DFT results

compound; system; functional; remark; Bader charge of the reacting O atom at the transition state [e]; Bader charge of the reacting Ru atom at the transition state [e]; Bader charge of the reacting C atom at the transition state [e]
methylated amorphous SiO2 (a model of SiOCH), with 2.8 Si-CH3 and 1.4 OH per nm²; "reaction [C2H3O2]* + Ru(tmm)(CO)3 → [C2H3O2]Ru(tmm)(CO)2* + CO (Ru(tmm)(CO)3 = tricarbonyl(trimethylenemethane)ruthenium) at a full inhibitor layer of acetic acid (bound by AcOH + OH* → C2H3O2* + H2O; 0.7 per nm²), 1.45 nm² cell"; r²SCAN+rVV10; "an unconfirmed saddle; one patch of a glass that a learned potential made; the slab may have a lower form"; -1.21; 0.89; 1.17